Computed values

Task: estimate the r²SCANh result for In5AlAs6 [C2].
Answer: computed largest spacing between adjacent energy levels near the Fermi level 1.018 eV and computed gap between the highest occupied and lowest unoccupied levels 1.018 eV

Q: What does DFT (r2SCAN) give for Ga replacing Si (site 1 of 4) in HfW2TiSi4 [Pm] (1 in 16)?
A: The substitution energy E_sub is 0.76 eV.

Q: What does SevenNet-0 (machine-learned potential) give for a neutral Y antisite on the Sc site (site 4 of 5) in YSc5AlN7 [Cm] (28-atom cell, from the pure elements)?
A: The defect formation enthalpy ΔH_f is 0.87 eV.

Task: estimate the TM result for the (11-20) surface plane of In3Te [R-3m] (6.2 Å film) (remark: doubtful).
Answer: DOS within ~0.2 eV of E_F 0.271 states/eV per atom